According to a dielectric-dependent hybrid+SOC, the β-AlIn<sub>x</sub>Ga<sub>1−x</sub>O<sub>3</sub> (x = 0.5)–β-(Al<sub>x</sub>Ga<sub>1−x</sub>)<sub>2</sub>O<sub>3</sub> (x = 0.125) heterointerface, (010) orientation, at the in-plane lattice constant of β-In<sub>0.25</sub>Ga<sub>1.75</sub>O<sub>3</sub> has an electron barrier from the first layer into the second of 0.0831 eV, a computed first layer's gap of 5.09 eV and a computed second layer's gap of 5.05 eV.
According to r²SCAN, the (010) surface of La3Ga8 (Immm) has a work function of 3.63 eV.
According to r2SCAN+rVV10, a cubic VN(100)/fcc Al(100) stack has a work of separation of 1.76 J/m², a shortest distance across of 1.98 Å and a contact potential of -0.610 eV.
At the r2SCAN+rVV10 level, Immm V3B4(001) on R-3m RbYS2(10-14), fit 2 (remark: this method failed a lab check: work of separation) shows a work of separation of 1.37 J/m².
According to r2SCAN+rVV10, a fcc Al(111)/cubic RhSi(100) stack has a work of separation of 2.64 J/m², a shortest distance across of 2.46 Å and a contact potential of -0.545 eV.
According to r2SCAN+rVV10, P21/m TaSe3(001) on P-3m1 CaZn2As2(0001), fit 2 (remark: this method failed a lab check: work of separation) has a work of separation of 0.511 J/m².
According to r2SCAN+rVV10, a monoclinic Nb<sub>2</sub>O<sub>5</sub>(100)/SiO<sub>2</sub>(101) [P4<sub>1</sub>2<sub>1</sub>2] stack has a shortest distance across of 1.62 Å.
At the r2SCAN+rVV10 with HSE06 band edges level, the chalcopyrite-type CuPN<sub>2</sub>(110)/tetragonal AlInAs<sub>2</sub>(112) [zincblende (110)] interface shows a valence offset (film less substrate) of -0.761 eV and a conduction offset (film less substrate) of 1.13 eV.